Computed values

The bound O–vacancy pair, with the vacancy on the N site, in Ta4N5 (I4/m) (most favorable of the nonequivalent N sites, O surrounded by 5 Ta and 1 N atoms) was studied in RPBE on rescaled r²SCAN geometries (remark: not checked against measurements), where its Eb of interstitial O to the vacancy (no ZPE, Eb > 0 for attraction) equals 4.73 eV and its energy released when the vacancy captures an interstitial O atom (positive if exothermic, with r²SCAN zero-point correction) equals 4.78 eV. The bound O–vacancy pair, with the vacancy on the Mo site, in Mo2C (Pbcn) (5 Mo and 2 C around the oxygen atom) was studied in r²SCAN+rVV10 on rescaled r²SCAN geometries (remark: not checked against measurements; the lowest interstitial has a host atom off its site, which may take a high barrier to reach; in the undisturbed crystal it would dissolve less, bind to vacancies more strongly and perhaps move faster; a lower form may have been missed), where its Eb of interstitial O to the vacancy (no ZPE, Eb > 0 for attraction) equals 1.21 eV and its energy released when the vacancy captures an interstitial O atom (positive if exothermic, with r²SCAN zero-point correction) equals 1.24 eV. The bound O–vacancy pair, with the vacancy on the N site, in V2N (P-31m) (energetically preferred N site, 6 V in the coordination shell of O) was studied in PBEsol on rescaled r²SCAN geometries (remark: not checked against measurements; includes the vacancy's move to another kind of site), where its Eb of interstitial O to the vacancy (no ZPE, Eb > 0 for attraction) equals 2.05 eV and its energy released when the vacancy captures an interstitial O atom (positive if exothermic, with r²SCAN zero-point correction) equals 2.05 eV. Within RPBE on rescaled r²SCAN geometries, the bound O–vacancy pair, with the vacancy on the Si site, in NiSi2 (Fm-3m) (1 Si and 2 Ni around the oxygen atom) (remark: not checked against measurements) is found to have an Eb of interstitial O to the vacancy (no ZPE, Eb > 0 for attraction) of 0.44 eV and an energy released when the vacancy captures an interstitial O atom (positive if exothermic, with r²SCAN zero-point correction) of 0.47 eV.